With GFN1-xTB (tight binding), we obtain for antimony on the silicon site (SbSi) (site 5 of 5) in Si7C (Amm2) (1 out of 28) a density of states within about 0.4 eV of the Fermi level of 0.202 states/eV per atom. Calculations on TaMoS4 (P-6m2) with PBE yield a density of states within about 0.4 eV of the Fermi level of 0.330 states/eV per atom. Calculations on Tl6Sb5Bi (P-4m2) with r²SCAN yield a density of states within about 0.4 eV of the Fermi level of 0.162 states/eV per atom. Calculations on germanium on the silicon site (GeSi) (next to 1 Nb, 9 Si, 1 Ta and 3 W) in TaNbWSi6 (P2) (1 out of 24) with PBEsol yield a density of states within about 0.4 eV of the Fermi level of 0.299 states/eV per atom. Calculations on titanium on the zirconium site (TiZr) in zirconium trichloride (P6_3/mcm) (1 out of 6) with PBE+D3(BJ) yield a density of states within about 0.4 eV of the Fermi level of 0.271 states/eV per atom, a spin polarisation near the Fermi level of 36.34 %, a net spin moment of the cell of 0.570 μB and a largest spin moment on one atom of 0.451 μB. With PBE, we obtain for tin on the aluminum site (SnAl) (site 4 of 5) in Nb2Rh5Cu2Al5 (P4mm) (Sn doping level: 20%) (remark: doubtful: the average over energy may be far from the value at the Fermi level itself, and can even change the other way) a density of states within about 0.4 eV of the Fermi level of 0.461 states/eV per atom. Calculations on Bi3Ni3S8 (R-3m) with PBE yield a density of states within about 0.4 eV of the Fermi level of 0.742 states/eV per atom. Calculations on chlorine on the selenium site (ClSe) (next to 3 Hf) in HfTiSe4 (P-3m1) (Cl doping level: 25%) with r2SCAN+D3(BJ) yield a density of states within about 0.4 eV of the Fermi level of 0.432 states/eV per atom.